DFT results

According to LDA, zinc substituting for gallium in trigonal Y3NiIn2Ga3 (No. 157) (on 1 of 9 sublattice sites) (remark: doubtful: it includes the strain energy of another functional's geometry) has an energy of substitution of 0.34 eV.
At the PBEsol level, tetragonal Rb2VCl4Br2 (No. 139) shows a polycrystalline transverse sound velocity of 1.356 km/s and a Θ_D (elastic) of 148.9 K.
According to r2SCAN, a tetragonal Ti2MoMn3(110) slab (No. 123) (8.3 Å thick film) (remark: doubtful) has a magnetic moment of 0.71 μB per atom.
At the MACE-MPA-0 (machine-learned potential) level, arsenic substituting for germanium (site 3 of 3) in orthorhombic ZrCo6Ge6 (No. 71) (on 1 of 12 sublattice sites) shows an energy of substitution of 0.24 eV.